DFT results

A Zn atom (bonded to 5 O; to 4 O without the defect; 2.57 Å from the defect) at interstitial H (charge +1; as a hydroxyl; nearest metals Ga at 2.3 Å, Zn at 2.5 Å, Zn at 2.6 Å, Ga at 2.6 Å and Zn at 2.8 Å) in amorphous InGaZnO$_{4}$ cooled from the melt at 270 K/ps was studied in LAK on r2SCAN geometries (remark: such values missed their lab check; a learned potential made the glass; includes a lasting rearrangement of the glass), where its quadrupole coupling C_Q of ⁶⁷Zn equals -31.0 MHz.